DFT results

When La2O2Te in I4/mmm is calculated with G0W0@r²SCAN, the min. Eg^dir (G0W0, r2SCAN start) is 3.94 eV and the minimum direct gap minus fundamental gap from G0W0 on top of r2SCAN is 0.59 eV.

We ran PBEsol on BaCaAs in I4/mmm and found that its atomic volume is 31.1 Å3/atom.

We ran r²SCAN+rVV10 on In2BaBr4 in Pmmn and found that its atomic volume is 34.3 Å3/atom.

When beta-PbO in Pbcm is calculated with r2SCAN, the r2SCAN electronic dielectric constant is 6.21.